Computed values

r2SCAN meta-GGA predicts that the (10-11) surface of C14 ReBe2 (terminated by half a plane of Re over 2 Be and, on the other side, terminated by half a plane of Re over ReBe) has an average surface energy of 3.41 J/m2 and a directionally averaged mean tensile surface stress f of 1.9 N/m.

r²SCAN with HSE06 band edges predicts that a V_In center in Ra2In2O5 (space group Ima2, #46) (site 4b at 0.25 0.56 0.02, in the growth that favours it most) (remark: further charges may be stable) has a defect formation energy at the valence band maximum (q = +3) of 2.14 eV, a defect formation energy at the valence band maximum (q = +2) of 1.99 eV, a defect formation energy at the valence band maximum (q = +1) of 2.23 eV, a defect formation energy at the valence band maximum (q = 0) of 2.72 eV, a defect formation energy at the valence band maximum (q = -1) of 3.94 eV and a defect formation energy at the valence band maximum (q = -2) of 5.56 eV.

r2SCAN meta-GGA gives the Mg_Hf–H_i center in ordered Hf0.5Zr0.5O2 (space group Pc, #7) (an ordered alloy) a transition level (−1/−3) above E_v of 3.61 eV.

r²SCAN+rVV10 predicts that the (100) surface of C4H4BrCsN2O3 (space group P2_1/c, #14) (terminated by H over H and O) has a direction-averaged surface stress (tensile positive) of 0.3 N/m.

r2SCAN meta-GGA predicts that the (100) surface of L21 Co2TiSn (terminated by half a plane of Co over TiSn) has a WF of 3.99 eV.

HSE06 hybrid DFT predicts that a substitutionally disordered alloy of GeSnS (Ge content 62.5%) (space group Pnma, #62) has a calculated band gap including spin-orbit coupling of 1.54 eV, a calculated min. direct gap of 1.84 eV and a calculated E_g bowing factor of 0.34 eV.

r²SCAN+rVV10 predicts that the (001) surface of BaZn2Sb2 (space group Pnma) (ending in Ba over Sb) has a change in distance of the outermost Ba atoms from the slab midplane on relaxation of -0.47 Å.

r2SCAN meta-GGA gives the (0001) surface of SrCu2GeS4 (space group P3_221, #154) (terminated by half a plane of Sr over S) an average surface energy of 0.57 J/m2 and a directionally averaged mean tensile surface stress f of 0.4 N/m.